First-principles data

According to rev-vdW-DF2//r²SCAN+rVV10, the reaction F* + HfCl4 → Cl* + HfFCl3 on TiN(111) with F adsorbed at full coverage in the would-be N positions of the next layer (cell footprint 0.93 nm²) (remark: r2SCAN+rVV10 missed its lab check on barriers) has an activation barrier (from the adsorbed state) of 1.14 eV and a transition-state energy (relative to the separated reactants) of 0.80 eV.
At the rev-vdW-DF2//r²SCAN+rVV10 level, the reaction GeH3* + H* → GeH2* + H2(g) (elimination from an adsorbed fragment; the group's H leaves with the other site's H) at the two atoms of one dimer (Ge-GeH3 and Ge-H) on hydrogen-passivated (2×1) reconstruction of the silicon (001) surface, outside the reaction site (cell cross-section 2.36 nm² parallel to the surface) (remark: not checked against measurements; may be too high, as the path was followed without spin) shows an activation barrier of 1.78 eV.
According to optB88-vdW//r²SCAN+rVV10, the reaction Si-H* + MoCp2H2 → Si-MoH2(C5H5)* + CpH (MoCp2H2 = bis(cyclopentadienyl)dihydridomolybdenum) on Si(100)-(2×1), with one H on each dimer atom (1.18 nm² cell) (remark: r2SCAN+rVV10 missed its lab check on barriers; a higher saddle may lie on the way; a lower path may exist) has an activation barrier (from the adsorbed state) of 1.49 eV and a transition-state energy (relative to the separated reactants) of 0.84 eV.
According to ωB97M-V//r²SCAN+rVV10, the reaction OH* + PhPO3H2 → C6H6O3P* + H2O (with further changes of bonds; PhPO3H2 = phenylphosphonic acid) on a-HfO2 (6.7 OH/nm²) (cell footprint 1.19 nm²) (remark: r2SCAN+rVV10 missed its lab check on barriers; one patch of a glass that a learned potential made) has an activation barrier (from the adsorbed state) of 0.13 eV and a transition-state energy (relative to the separated reactants) of -1.93 eV.
According to rev-vdW-DF2//r²SCAN+rVV10, the reaction O-H* + (O)2SiH(NMe2)* → (O)3SiH* + HNMe2 (later ligand exchange; following O-H* + SiH(NMe2)3 → O-SiH(NMe2)2* + HNMe2 and then O-H* + O-SiH(NMe2)2* → (O)2SiH(NMe2)* + HNMe2; the grafted Si is bonded to two O of the surface) on a-SiO2 with 4.1 OH/nm² (cell cross-section 1.45 nm² parallel to the surface) (remark: r2SCAN+rVV10 missed its lab check on barriers; may be largely strain; one patch of a glass that a learned potential made) has an activation barrier of 0.55 eV, a reverse barrier (from the adsorbed products) of 0.39 eV and an overall barrier (largest rise from any state to a later one, desorption included) of 1.66 eV.
At the rev-vdW-DF2//r²SCAN+rVV10 level, the reaction H* + H* → H2(g) (recombinative desorption) with one atom from each of two neighbouring top atoms that aren't dimerised (GeH-H and SnH-H) on H-covered Ge(001)-2×1 (2.56 nm² cell) (remark: r2SCAN+rVV10 missed its lab check on barriers; a lower path may exist) shows an activation barrier of 1.34 eV and a reverse barrier (from the adsorbed products) of 1.71 eV.
According to HSE06-D3(BJ)//r²SCAN+rVV10, the reaction N-H* + Ru(PhEt)(Et-chd) → N-Ru(Et-chd)(PhEt·H)* (Ru(PhEt)(Et-chd) = (1-ethyl-1,4-cyclohexadiene)(ethylbenzene)ruthenium) at a full inhibitor layer of acetic acid (bound by AcOH + NH2* → C2H3O2* + NH3; 4.3 per nm²) on amorphous Si3N4 surface with 4.3 NH2 nm⁻² and 4.3 NH nm⁻² (cell footprint 1.16 nm²) (remark: not checked against measurements; crowded by its periodic images; its edge-sharing tetrahedra may be unusually reactive; one patch of a glass that a learned potential made; the slab has a lower form) has an activation barrier (from the adsorbed state) of 3.58 eV.
According to optB88-vdW//r²SCAN+rVV10, the reaction C4H12NOSi* + H2 → C4H13NOSi + H* at a full inhibitor layer of bis(dimethylamino)dimethylsilane (bound by SiMe2(NMe2)2 + H* → SiC4H12N* + C2H7N; 3.1 per nm²) on a-Ta2O5 (4.7 OH/nm²) (cell footprint 1.27 nm²) (remark: r2SCAN+rVV10 missed its lab check on layers' densities and losses; an unconfirmed saddle; one patch of a glass that a learned potential made; the slab has a lower form) has an activation barrier (from the adsorbed state) of 1.72 eV and a transition-state energy (relative to the separated reactants) of 1.67 eV.
According to HSE06-D3(BJ)//r²SCAN+rVV10, the reaction Al(CH3)3(g) + H* → Al(CH3)2* + CH4(g) (exchange with a surface group; the two bonds swap partners) at a surface Si atom on hydrogen-terminated 4H-SiC(0001) surface (cell cross-section 0.98 nm² parallel to the surface) (remark: not checked against measurements) has an activation barrier (from the adsorbed state) of 1.59 eV, a transition-state energy (relative to the separated reactants) of 1.06 eV, a reverse barrier (from the adsorbed products) of 1.72 eV and an overall barrier (largest rise from any state to a later one, desorption included) of 1.59 eV.
According to rev-vdW-DF2//r²SCAN+rVV10, the reaction SiH2Cl2(g) → SiHCl2* + H* (dissociative adsorption) at the two atoms of one dimer (bare Si and bare Si) on clean silicon (001) 2×1 surface with one gallium atom in the nearest like top-layer site not bonded to the site (cell cross-section 2.36 nm² parallel to the surface) (remark: r2SCAN+rVV10 missed its lab check on barriers) has an activation barrier (from the adsorbed state) of 0.42 eV, a transition-state energy (relative to the separated reactants) of -0.14 eV, a reverse barrier of 2.05 eV and an overall barrier (largest rise from any state to a later one) of 0.42 eV.
At the r²SCAN+rVV10 level, the reaction O-H* + AlCl3 → O-AlCl2* + HCl (first ligand exchange) on hydroxylated wz-ZnO(0001) with 5.6 bridging OH per nm² (cell cross-section 1.08 nm² parallel to the surface) (remark: this method missed its lab check on barriers; the polar slab has an unscreened field) shows an activation barrier (from an intermediate) of 2.23 eV, a transition-state energy (relative to the separated reactants) of -2.19 eV and a reverse barrier (from an intermediate) of 1.68 eV.
According to r²SCAN+rVV10, the reaction MoOCl4 → MoOCl3* + Cl* on amorphous Al2O3 with 7.2 × 10¹⁴ F atoms/cm² (cell footprint 1.11 nm²) (remark: this method missed its lab check on barriers; includes a rearrangement of the surface; one patch of a glass that a learned potential made; the slab has a lower form) has an activation barrier (from the adsorbed state) of 0.48 eV.
According to r²SCAN+rVV10, the reaction EtI → C2H4* + I* + H* (in which further bonds part too; EtI = iodoethane) on W(110) (clean surface) (cell footprint 1.13 nm²) (remark: this method missed its lab check on barriers; a structure isn't fully relaxed) has an activation barrier (from the adsorbed state) of 0.17 eV and a transition-state energy (relative to the separated reactants) of -1.38 eV.
At the HSE06-D3(BJ)//r²SCAN+rVV10 level, the ligand transfer F* + SiCl2(CH3)2 → Cl* + SiFCl(CH3)2, which hands Cl to a top Zr atom (originally bonded to 6 F) on β-ZrF4(100) (1.54 nm² cell) (remark: r2SCAN+rVV10 missed its lab check on barriers) shows an activation barrier (from the adsorbed state) of 1.04 eV, a transition-state energy (relative to the separated reactants) of 0.18 eV, a reverse barrier (from the adsorbed products) of 1.04 eV and an overall barrier (largest rise from any state to a later one, desorption included) of 1.04 eV.
At the optB88-vdW//r²SCAN+rVV10 level, the reaction CF3C2H4SH → C3H4F3S* + H* (by C-H scission) on Cu(111) (clean surface) (cell footprint 0.88 nm²) (remark: r2SCAN+rVV10 missed its lab check on barriers) shows an activation barrier (from the adsorbed state) of 1.58 eV and a transition-state energy (relative to the separated reactants) of 0.75 eV.